Calculations on GaRu3Ge2 (P63/mmc, No. 194) with HSE06 (remark: doubtful: it includes the strain energy of another functional's geometry) yield a relative energy vs. the P6/mmm ordering with 60% heteroatomic pairs of 105.4 meV atom⁻¹.
With BLYP, we obtain for Sn2InPd3 (P-6m2, No. 187) (remark: doubtful: it includes the strain energy of another functional's geometry) a relative energy vs. the P6/mmm ordering with 60% heteroatomic pairs of 40.08 meV atom⁻¹.